crystal & symmetry & system & functional & remark & result \\
\hline
wurtzite ZnO & P63mc & interstitial N, charge +2, spin 1/2, about Cs symmetry, nucleus: O with 4 Zn at 1.93 to 1.98 Å, 4.17 Å from the atom with the most spin, mean of 2 alike & PBEsol on HSE06 geometries & this charge is never the stable one & isotropic ¹⁷O hyperfine coupling a -3.47 MHz; axial ¹⁷O hyperfine coupling b (A∥ = a + 2b) -1.04 MHz; net spin on the atom (in its Voronoi cell) 0.006 electrons \\
gas-phase dissociation MoCpCl(CO)3⁺ → MoCpCl(CO)2 + CO⁺ & - & - & ωB97M-V//ωB97X-D3(BJ) & not checked against measurements; a ground state's spin is unsure & dissociation energy at 0 K 8.03 eV \\
diamond-cubic germanium & - & interstitial Si (Siᵢ) & DD-RSH-CAM & - & distance from the Si atom to its nearest neighbour, Ge (charge 0) 2.37 Å \\
elementary step Mo(OH)Cl₄* + H* → MoCl₄* + H₂O* on hexagonal MoSi₂(101̄1) with Si termination & - & - & r2SCAN+rVV10//rev-vdW-DF2 & this method puts whole depositions too far uphill; the surface itself rearranges & reaction energy (each species adsorbed separately) 1.39 eV \\